Computed values

According to r2SCAN+rVV10, one triplet O2 molecule in silicon oxycarbide (amorphous, 9 at% C, 0 at% H, model formula Si42C10O64) (at one cell's bottleneck, in a ring of 12 Si, 1 C and 11 O atoms, centred 2.94 Å from the nearest atom of the undisturbed glass, closest contact O to O 2.63 Å, at the transition state) (remark: the glass is a bond-switching model; the search can miss sites where the gas takes an electron or reacts; the barrier is only a lower bound for its path) has a q_Bader(molecule) of -0.03 e, an integrated spin density on the molecule divided by the free-molecule value of 0.99, a bond distance within the molecule of 1.230 Å, a max. glass-atom displacement of 0.13 Å and an energy cost of deforming the glass of 0.05 eV.